| Crystal | Space group | Case | Theory | Remark | Result |
|---|---|---|---|---|---|
| MnP-type PdSi | Pnma | -1% equibiaxial strain in (001) | GGA-PBEsol | without LO-TO splitting | highest zone-center phonon 388 cm-1 |
| InGaAl2Sb2As2 | Cm | +3.6% uniaxial strain along [010], other dimensions held | M06-2X | - | computed band gap 3.19 eV |
| orthorhombic VCrB₂ | Amm2 | at 10 gigapascals | HSE06 | without LO-TO splitting | highest zone-center phonon 836 cm-1 |
| monoclinic W₂TaVC₂ | Cm | - | PET-OMat-S (machine-learned potential) | - | bulk modulus 255 GPa |
| CaPd2P4 | I4/mmm | - | PET-MAD-S 1.6 (machine-learned potential) | - | formation energy -0.62 eV/atom |
| AuPd | I41/amd | - | TM | - | volume 15.9 Å³/atom |
| rhombohedral RbTlBa₂Cl₆ | R3 | - | DD-RSH-CAM+SOC | - | computed smallest direct gap 7.115 eV |
| tetragonal Cs₄RbCuO₂Te | P4/mmm | - | GW (G0W0@r2SCAN) | - | computed smallest direct gap 1.727 eV |